Simulation summary

a shorted capacitor of wurtzite Al0.67Sc0.33N (0001) between Pt(111) electrodes, 8 cation planes thick, ordered alloy with zigzag chains of the rarer cation, fcc Pt strained to fit the film, single domain, with 1/3 F added for each outermost cation at its top interface, polarized away from the top interface by r2SCAN+rVV10 (remark: the same calculation in HSE06 missed its lab check; an interface reacted) -> electron Schottky barrier height with polarization pointing away from the interface 2.07 eV, φ_Bn at the interface where P points from the film into the electrode 2.20 eV, Φ_p (P pointing away from the interface) 1.29 eV, hole injection barrier at the electrode to which the polarization points 1.15 eV
rutile TiO₂, Ga_Ti–Mg_Ti pair, charge -3, atom: Ga with 6 O at 1.93 to 2.00 Å, part of the defect by r2SCAN meta-GGA -> net Bader charge on Ga in the ground state 2.02 e
amorphous InGaZnO₄ with 6.9 OH/nm², band of the bend of OH bonded to two Zn (one mode per cell) at the reacting site before the step O-H* + AlMe3 → O-AlMe2* + CH4, 1.2 nm² cell by r2SCAN+rVV10 (remark: not checked against measurements; one small patch, and a learned potential made the glass) -> integrated IR absorption intensity per cell, polarised along the surface normal 2.4 km/mol
SiH₃CH₃* → CH₃* + SiH₃* on the (100) face of CoSi, Co/Si-terminated, with 3.4 CO nm⁻² preadsorbed, 1.17 nm² cell by r2SCAN+rVV10//rev-vdW-DF2 (remark: the same calculation in rev-vdW-DF2 missed its lab check on clean surfaces' barriers; the clean surface was searched harder than the layer; the slab's lower magnetic state isn't used; the clean surface's value is doubtful) -> ΔE_TS relative to the clean surface (gas-phase reference for both) -0.01 eV
H diffusing outward at the Ru(101̄1) surface, the most weakly bound atom of an adsorbed layer of 15.1 H atoms/nm² (10 per cell), with the others left on the surface, from its most stable site 2.15 to 4.3 Å deep to that up to 2.15 Å deep by rev-vdW-DF2 (remark: not checked against measurements; not the effective barrier, as the route passes a lower minimum that would trap the atom) -> transition-state energy relative to the initial state, excluding zero-point energy 0.57 eV
rutile GeO₂ in P4₂/mnm, No. 136, Cd_Ge defect, net spin 2 μB at charge 0 and 1 μB at charge -1 by DD-r2SCAN -> (0/1-) defect level above the top of the valence band 1.21 eV, (0/1-) defect level below the bottom of the conduction band 3.79 eV
intermediate of the gas-phase ligand exchange Ta(N(CH3)2)5 + Al(CH3)3 → Ta(N(CH3)2)4(CH3) + Al(N(CH3)2)(CH3)2, singlet, with both the old and the new bonds by PW6B95-D3(BJ)//ωB97X-D3(BJ) (remark: not checked against measurements) -> ΔH(298 K) relative to separated reactants -91.1 kJ mol⁻¹
W atom inserted into amorphous SiO₂, charge +1, mean over cells by r2SCAN meta-GGA (remark: a learned potential made the glass; an electronic state is unsure) -> Bader charge of tungsten (W) at the saddle point of the diffusion hop 1.02 e, M_tot (migration transition state) 4 μB, nearest-neighbor distance of W at the transition state of migration 2.10 Å, E_strain(TS) of the amorphous host, migration 2.74 eV
diffusion of O toward the bulk at the stepped Ir(211) surface, the most weakly bound atom of an adsorbed layer of 5.5 O atoms/nm² (4 per cell), with the others left on the surface, from its most stable site up to 2.15 Å deep to that 2.15 to 4.3 Å deep by BEEF-vdW on rescaled rev-vdW-DF2 geometries (remark: not checked against measurements) -> overall energy barrier without zero-point correction 3.16 eV
SiO₂(101) (α-cristobalite, 4.9 single silanols/nm²), gain peak (mostly the symmetric N-H stretch of weakly hydrogen-bonded NH2 bonded to N) in the infrared difference spectrum (after less before, reacting groups only, field normal to the surface, 20 cm-1 line width) of the step O-MoCl4* + N2H4 → O-MoCl3(NHNH2)* + HCl (earlier: MoCl5 binds at O-H and loses Cl as HCl), 1.6 nm² cell by r2SCAN+rVV10 (remark: not checked against measurements; the product may have lower forms) -> increase in infrared intensity per cell (equivalent single line of the same height) 29 km/mol
monoclinic ZrO₂, La_Zr–N_O pair, charge +1, spin 1/2, on the O site with 3 Zr at a mean 2.09 Å, about C1 symmetry, nucleus: N with 1 O at 1.38 Å, 2 Zr at 2.18 to 2.31 Å and 1 La at 2.94 Å, part of the defect and with the most spin by HSE06 hybrid DFT -> principal component of A(¹⁴N) with the smallest absolute value -6.71 MHz, nitrogen-14 hyperfine interaction tensor eigenvalue with the middle absolute value -9.56 MHz, largest-magnitude principal component of the nitrogen-14 hyperfine interaction 111 MHz, core-polarization contribution to the ¹⁴N isotropic hyperfine coupling constant -39.8 MHz
(001)-oriented monoclinic HfO₂ between (001)-oriented TaN electrodes, C on O's site (2.2 Å into the monoclinic HfO2(001) from the electrode's outer plane; nearest its centre are C at 0.0 Å, Ta at 1.9 Å and Hf at 2.2 Å) in a stack by PBEsol on r2SCAN geometries (remark: atoms' shifts narrowly missed their lab check; one small model of the interface; the stack has a lower, rebuilt form) -> defect-induced initial-state Hf 4f CLS of a single atom at 3.5 Å from the centre of the defect -0.15 eV, defect-induced initial-state O 1s CLS of a single atom at 3.6 Å from the centre of the defect 0.02 eV, defect-induced initial-state O 1s CLS of a single atom at 3.7 Å from the centre of the defect -0.13 eV
SiH₃CH₃* → CH₃* + SiH₃* on tetragonal WSi₂(112) (Si-terminated) with 12.9 O/nm² preadsorbed, 1.24 nm² cell by RPBE//rev-vdW-DF2 (remark: not checked against measurements; the surface itself rearranges; may include a further rebuilding of the surface) -> reaction energy with each species adsorbed separately 0.45 eV
hafnon (HfSiO₄), P_Si–V_Hf pair, charge -1, atom: Hf with 7 O at 1.96 to 2.22 Å, 3.6 Å from the defect by PBEsol ΔSCF on r2SCAN geometries (remark: such values missed their lab check, which had only other elements; the frozen core may make Hf's shifts 10 to 20% too large) -> Hf 4f BE shift vs. pristine crystal -0.49 eV
Ga-Zn-O in the amorphous phase (Ga:Zn at. ratio 2:1), O atom (of a hydroxyl; neighbours Ga at 1.91 Å (which has 5 O), Zn at 1.94 Å (4 O); H at 0.975 Å; 0.97 Å from the defect) at interstitial H (charge +1; as a hydroxyl; nearest metals Zn at 2.3 Å, Ga at 2.4 Å, Ga at 2.9 Å, Zn at 3.0 Å and Ga at 3.1 Å), 1 eV broadening, energy scale calibrated to ZnO's measured peak by LAK with a full core hole on r2SCAN geometries (remark: not checked against measurements; a learned potential made the glass; includes a lasting rearrangement of the glass) -> O K-edge absorption cross section at the 1st of 2 peaks 1.55 Mb, O K-edge XAS intensity at the top of peak 2 of 2 (as a cross section) 0.62 Mb
bare InN(101̄0), neutral Sc atom on In's site, 1.61 nm² cell by r2SCAN+rVV10 (remark: this method missed its lab check) -> E_seg (layer 6 → top layer), negative if favorable 0.01 eV, total-energy difference E_2nd layer − E_6th layer -0.16 eV, E(layer 3) − E(layer 6) 0.05 eV, ΔE(6→4), negative when favorable 0.02 eV
NbAs in I41md, free-standing 1.13 nm thick (112) film, 10 atomic layers, unlike faces with the top one Nb-terminated, with 3.2 F atoms/nm² adsorbed in an ordered layer on the top face by PBEsol + non-self-consistent spin-orbit coupling on rescaled r2SCAN geometries (remark: functionals differ widely on its moments) -> DOS at E_F per conductor atom 0.625 states/(eV atom)
zinc blende GaP, Sb_Ga defect, charge -1, spin 1/2, about C3v symmetry, nucleus: P with 3 Ga at 2.33 to 2.34 Å, 2.99 Å from the atom with the most spin by r2SCAN on HSE06 geometries (remark: the isotropic part lacks core polarization) -> A_iso(³¹P) 592 MHz, anisotropic part of the ³¹P hyperfine tensor, (A∥ − a_iso)/2 29.0 MHz
transition state of the gas-phase ligand exchange MoH2(EtCp)2 + SiH3N(CH3)2 → MoH(N(CH3)2)(EtCp)2 + SiH4, singlet path by ωB97X-D3(BJ) -> bond-breaking Mo···H distance 2.22 Å, Mayer bond order of the breaking Mo–H bond 0.28, bond-breaking Si···N distance 1.90 Å, Mayer bond order of the breaking Si–N bond 0.67, forming Mo–N bond length 2.24 Å, MBO of the forming Mo–N bond 0.41
Si(100)-(2×1):H with one H per dimer atom, etch step (*Si)2(*SiH)SiI + I2(g) → (*Si)(*SiH)SiI2 + *SiI (I2 breaking the Si-Si back bond), 1.18 nm² cell by HSE06-D3(BJ)//r2SCAN+rVV10 (remark: its k-points omit Γ, so the gap may be too wide) -> calculated band gap of the thin slab before the reaction step, including surface states 2.11 eV, highest occupied level of the slab relative to the vacuum level before reaction -5.70 eV, energy of the lowest unoccupied state of the initial slab, referenced to vacuum -3.59 eV, calculated HOMO–LUMO gap of the thin slab with the reaction products adsorbed, including surface states 1.92 eV
SrF₂ in Fm3̄m, No. 225, fluorite-type structure, in shear on (111) along [11-2], other stresses relaxed by r2SCAN meta-GGA (remark: past the first instability in r2SCAN) -> energy increase ΔE relative to the unsheared crystal at 24.5% shear strain 113.1 meV/atom, energy increase ΔE relative to the unsheared crystal at 28% shear strain 146.3 meV/atom, energy increase ΔE relative to the unsheared crystal at 31.5% shear strain 179.4 meV/atom, energy increase ΔE relative to the unsheared crystal at 32.4% shear strain 187.1 meV/atom, energy increase ΔE relative to the unsheared crystal at 33.2% shear strain 192.6 meV/atom, energy increase ΔE relative to the unsheared crystal at 35% shear strain 201.0 meV/atom
bare (110)-oriented Mo, band of the antisymmetric C-H stretch of CH3 bonded to three Mo (one mode per cell) at the reacting site after the step GaMe3 → GaMe2* + Me*, 1.1 nm² cell by rev-vdW-DF2 (remark: the product may have lower forms) -> mean bond length ⟨r⟩ of the stretching bonds 1.132 Å
an O vacancy with added 2 H near the interface of Al2O3 on GaN(0001), 2.7 Å into the amorphous Al2O3 from interface 1, the Ga face, (0001), of GaN against Al2O3 by HISS (remark: one site in one model; includes a wider rearrangement of the stack; a lower structure may be missing; not checked against measurements) -> E_pass (vs. H₂ molecules, E_F at GaN midgap, exothermic if negative) 1.27 eV
zinc blende SiC, Sn_C defect, charge +2, 2 unpaired electrons, no free-carrier scattering by HSE06 (partly with r2SCAN force constants) + T-matrix and Boltzmann transport (remark: the same calculation in r2SCAN missed its lab check on dopants that give free carriers; the defect's scattering is probably a little low; leaves out scattering by the defect's spin or reorientation; may not be converged in the phonon mesh; rough, as its electronic state depends on the k-points) -> lattice thermal conductivity (LTC) with 1 × 10^17 defects/cm^3 at T = 300 K 536 W/(m K), κ_L at 300 K with 1 × 10¹⁸ defects/cm³ 499 W/(m K), k_L (300 K, defect conc. 1e19 cm⁻³) 358 W/(m K), phonon thermal conductivity at 300 K and a defect density of 1 × 10²⁰ cm⁻³ 152 W/(m K)
amorphous In-Ga-Zn oxide (In:Ga:Zn = 1:3:2), O atom (bonded to 2 Ga and 2 Zn; 2.99 Å from the defect) at an O vacancy with one H 2.1 Å away (charge -1; as H on metal; the missing O was bonded to 1 In, 1 Ga and 1 Zn; the metals nearest to the vacant site are Zn at 1.5 Å, Ga at 1.6 Å, In at 2.4 Å, Ga at 3.1 Å and Zn at 3.3 Å) by r2SCAN meta-GGA (remark: such values missed their lab check; a learned potential made the glass; the structure isn't a minimum in HSE06; metals trap two of the electrons, and in HSE06 such forms are almost never as stable as charge +1) -> NQCC C_Q for ¹⁷O -1.82 MHz, EFG asymmetry parameter η 0.64
vitreous SnO₂, reaction Sn-O + NH3 → Sn-NH2 + H-O of one molecule with one Sn-O bond, at one 2.07 Å bond picked as typical, with the attacked Sn bonded to 5 O, and the leaving O to 3 Sn at angles of 113° and 128° to the bond by transition-state theory on r2SCAN+rVV10 (remark: not checked against measurements; a learned potential made the glass; other bonds change too; includes the molecule's move from another atom, where it may react more easily; the attacked bond doesn't fully break; no tunnelling or back reaction) -> log10 of the pre-exponential factor in s⁻¹ at 25 °C, including the zero-point contribution 14.0, log10 of the pre-exponential factor in s⁻¹ at 400 °C, including the zero-point contribution 13.6, log10 of the pre-exponential factor in s⁻¹ at 900 °C, including the zero-point contribution 13.6
exit-channel complex of the gas-phase silylation V(N(CH₃)₂)4 + SiH₄ ⟶ V(N(CH₃)₂)3(SiH₃) + HN(CH₃)₂, doublet by PW6B95-D3(BJ)//ωB97X-D3(BJ) (remark: not checked against measurements) -> ΔH(298 K) relative to separated reactants 49.3 kJ mol⁻¹
vitreous As₂Se₃, reaction As-As + HF → As-F + H-As of one molecule with one As-As bond, at the bond with the lowest transition state found by rev-vdW-DF2 on r2SCAN+rVV10 geometries (remark: barely checked against measurements; a learned potential made the glass; probably about 0.2 eV too low, to judge by coupled cluster on molecules) -> energy barrier relative to the most stable pre-reaction complex at the bond 1.13 eV
amorphous In-Ga oxide (In:Ga = 1:2), O atom (bonded to 3 In and 1 Ga; to 2 In and 1 Ga without the defect; 2.49 Å from the defect) at interstitial H (charge -1; as H on metal; nearest metals Ga at 1.7 Å, In at 2.1 Å, Ga at 2.5 Å, Ga at 3.1 Å and Ga at 3.4 Å) by r2SCAN meta-GGA (remark: such values missed their lab check; a learned potential made the glass; usually not the lowest form at this charge) -> NQCC C_Q for ¹⁷O -0.75 MHz, EFG asymmetry parameter η 0.72
the reaction Si2H6* → SiH3SiH2* + H* on Si-terminated NbSi2(10-12) precovered with 6.5 Br per nm², 1.53 nm² cell by harmonic transition-state theory on rev-vdW-DF2 (remark: this method missed its lab check on clean surfaces' barriers; the surface itself rearranges; the layer rearranges into a higher form than its reference, and a lower one may exist; an adsorbed state may be short-lived; the saddle has no imaginary mode on a rigid slab; DFT didn't follow the whole path) -> log10 k_b (s⁻¹ per site, unit coverages) at 300 °C 4.1
pristine β-Si₃N₄(0001), C atom (bonded to 3 H and Si; C-Si 1.85 Å; one of 5 alike) of intact adsorbed SiMe3(NHSiMe3), coverage 0.67 per nm² by HSE06 ΔSCF on r2SCAN+rVV10 geometries (remark: not checked against measurements; the surface is metastable, as it has a lower form; at best metastable, as a reacted form is lower) -> core-level C 1s binding-energy shift (relative to C bonded to 3 H and Si in gaseous SiMe3(NHSiMe3)) 0.65 eV
an extra Ni atom in densified amorphous SiO2, charge -1, Fermi level at mid-gap, mean over cells' lowest sites by PBEsol on r2SCAN geometries (remark: not checked against measurements; the glass is a bond-switching model) -> insertion energy relative to bulk Ni 4.86 eV, solution energy relative to a free Ni atom -0.60 eV